DFT (LDA) gives ordered Ge0.1Sn0.9 [R3m, #160] (ε_biax = +3% in the (0001) plane) an electronic DOS in a window of about ±0.2 eV centered on the Fermi energy of 0.076 states/eV per atom, an energy difference ΔE with respect to the unstrained lattice of 17.58 meV/atom and a ⟨σ∥⟩ (tension positive) of 2.720 GPa.